DFT results

formula & system & method & remark & result \\
\hline
RuCp2 adsorbed on bare α-quartz SiO2(0001), closed by siloxane bridges & not dissociated, surface concentration 0.70E14 cm-2 & r2SCAN+rVV10 & not checked against measurements & adsorption energy E$_{ads}$ (negative = exothermic) -0.45 eV \\
reaction Mo((CH3)3CN)2(N(CH3)2)(NH3)* → Mo((CH3)3CN)2(NH3)* + N(CH3)2* on Mo/N-terminated β-Mo2N(001) & - & rev-vdW-DF2 & the program warned about an electronic state; the barrier may be too low, as DFT didn't follow the whole path & Mo-N separation at the saddle point for the dissociating bond 3.55 angstrom; imaginary frequency of the transition state (magnitude, rigid slab) 117 cm⁻¹; q$_{ads}$(TS), net Bader charge -1.11 e; ZPE correction to the forward barrier -0.08 eV \\
a (100) superlattice of rutile TiO2 and HfO2 & 5 and 1 cation planes in turn, stress-free, space group P2, the ideal rutile cell's axes, single domain at 0 K and fixed strain & r2SCAN+rVV10 with PBEsol's Born charges and ε∞ & this method missed its lab check; the rutile cell can't hold a distortion that may lower it; functionals disagree on whether it's polar; the cell is polar, so this may be a frozen ferroelectric's response; undoped rutile TiO2 comes out much too soft & mean out-of-plane relative permittivity over a field sweep of ±1 MV cm⁻¹ 105; out-of-plane ΔP at E = 1 MV/cm 9.19 μC/cm²; out-of-plane ESD at 1 MV/cm 4.60 J/cm³ \\
an extra Cu atom in amorphous GeS2 & Fermi level at mid-gap & HSE06 on r2SCAN geometries & not checked against measurements; a learned potential made the glass; no lower charge was tried; the guest binds to a flaw of the glass in some cells & equilibrium charge state -1 e \\